{"compound": "TiN (100) [Fm-3m]/HoS (100) [Fm-3m]", "method": "r2SCAN+rVV10", "ideal work of separation (W_sep) [J m-2]": 0.995, "minimum distance across the interface d_min [angstrom]": 2.53, "contact potential [eV]": 0.531}
{"compound": "film of B4C (010) [Cm] on YTaO4 (010) [P2/c]", "method": "r2SCAN+rVV10 with HSE06 band edges", "hole barrier from B4C into YTaO4 [eV]": 2.43, "electron barrier from YTaO4 into B4C [eV]": 0.583}